First-principles data

Task: estimate the r²SCAN result for a neutral lanthanum vacancy defect in La2Pd6Zn (#164) (calculated in a cell of 27 atoms).
Answer: DOS near E_F (about ±0.4 eV) 0.340 states/eV per atom